MoBe₂B in No. 166 was studied in PBE, where its density equals 5.76 g/cm³, its energy above the convex hull of competing phases equals 253 meV atom⁻¹, its cohesive energy (E_coh) equals 5.05 eV per atom and its D(E_F) equals 0.20 per eV per atom. Within HSE06, Mg₂Sc₃SbO₉ in No. 158 is found to have a computed E_gap of 5.69 eV.